Computed values

| Crystal | Symmetry | Functional | Bulk modulus B_0 [GPa] |
|---|---|---|---|
| LaFe2P2 | I4/mmm, No. 139 | PBEsol | 135 |